BaSr5ZrO8 (Immm) by PBEsol → theoretical band gap 3.3 eV
tetragonal Fe2TmSi2 (No. 139), (100) slab, slab thickness = 3.9 Å by LDA+U → surface energy 2.3 J/m²
tetragonal CaB2C2 (No. 140), Na on the Ca site (Na_Ca), 1 out of 8 by PBEsol → theoretical widest gap near the Fermi level 0.526 eV, theoretical gap between filled and empty levels 0.000 eV
tetragonal ordered FeGa0.2Al0.8 (No. 123), (110) slab, slab thickness = 4.0 Å by PBEsol+DMFT → largest lasting moment of a d shell in the paramagnet 1.704 μB, largest instantaneous moment of a d shell 2.261 μB, mass enhancement of the quasiparticles 3.871
trigonal Zn2Pt7 (No. 162) by r2SCAN → formation energy -0.3 eV per atom
Cs2SeS2 (Cmc21) by PBEsol → theoretical widest gap near the Fermi level 1.061 eV, theoretical gap between filled and empty levels 1.061 eV
tetragonal YbCs2Br4 (No. 139) by LAK → volume 41 Å³ per atom
orthorhombic Ag5Se2S (No. 44), (100) slab, slab thickness = 6.6 Å by PBEsol → mean distance to the nearest neighbour 2.515 Å, distance between the film's outermost nuclei 5.068 Å, shortest distance between two atoms 2.414 Å